Computed values

Task: estimate the r²SCAN+rVV10 result for a surface O atom (bonded to 2 Al, and to Ti of the adsorbate; 0.2 Å above the adsorbate-free surface's top heavy atom) beside intact adsorbed TiCl4 on bare a-Al₂O₃ surface (at a coverage of 0.90/nm²) (remark: one small patch, and a learned potential made the glass; at best metastable, as a reacted form is lower).
Answer: minimum O–Al bond length 1.78 Å, maximum O–Al bond length 1.94 Å and bond length between surface O and adsorbate Ti 1.98 Å